Simulation summary

When Ag3Au3CuPd in C2 is calculated with PET-OMAD-S (machine-learned potential), the energy relative to the composition-weighted average of PdCuAu6 and PdCuAg6 in their I4/mmm forms is -29.05 meV per atom.